Compound & Space group & Theory & Remark & ΔE_mix vs. Fd3̄m In₂Ge₂O₇ and Fd3̄m In₂Si₂O₇ [meV atom⁻¹] \\
\hline
In4SiGe3O14 & R-3m & SevenNet-0+D3(BJ) (machine-learned potential) & doubtful: the cell and its end members may not have kept one structure & 0.874 \\
In2SiGeO7 & Imma & PBE+D3(BJ) & doubtful: it includes the strain energy of another functional's geometry & -2.354 \\